Simulation summary

Task: estimate the a mean-field microkinetic model on RPBE//rev-vdW-DF2 (worse than guessing on published processes) result for thermal ALD of Ru on Ru(10-15) from Ru(N,N'-dimethylacetamidinate)2(CO)2, followed by B2H6 (doses: 10 Pa for 2 s then 100 Pa for 10 s, with 5 s purges, Me-amd: N,N'-dimethylacetamidinate) (remark: this model missed its lab check; every site acts as a step edge in the model; the precursor already loosens a ligand as it lands; the model has no sink for the precursor's carbon, so any that stays limits growth; saturation is unsure, as dense layers rebuild the surface; self-limited growth, with solid B favoured; growth that counts as self-limited may still rise with the dose).
Answer: net growth per cycle of ruthenium at a deposition temperature of 300 °C 4.7 atoms/nm² and net growth per cycle of ruthenium at a deposition temperature of 400 °C 0.40 atoms/nm²